At the HISS level, missing O atom with 2 H atoms added, near the boundary of amorphous Al2O3 on amorphous SiO2 (d_int = 1.7 Å (in a-SiO2, from interface #1)) (remark: one site in one model; the passivant doesn't stay bonded at the defect; includes a wider rearrangement of the stack; an unsure charge correction; the same calculation in HSE06 missed its lab check) shows a (+4/+2) charge transition level above the VBM of amorphous Al2O3 of 2.20 eV.